[rev-vdW-DF2] reaction Rh(hfac)(CO)2* → Rh(CO)2* + hfac* on Rh(111) precovered with 4.5 C2H5 per nm², 1.57 nm² cell, hfac: hexafluoroacetylacetonate (remark: this method missed its lab check on clean surfaces' barriers): activation barrier from the adsorbed reactant = 1.95 eV, energy of the transition state relative to the gas-phase reactant = -0.35 eV, energy of the transition state less that on the clean surface, both relative to the gas = 2.17 eV
[rev-vdW-DF2] H2O* → OH* + H* on Mo(110) already carrying 8.9 × 10¹⁴ Cl adatoms/cm², in-plane cell area 1.12 nm² (remark: this method missed its lab check on clean surfaces' barriers; the barrier may be too high, as the path starts above the reactants' lowest state; the layer rearranges into a higher form than its reference, and a lower one may exist): activation barrier from the adsorbed reactant = 1.01 eV, energy of the transition state relative to the gas-phase reactant = 0.85 eV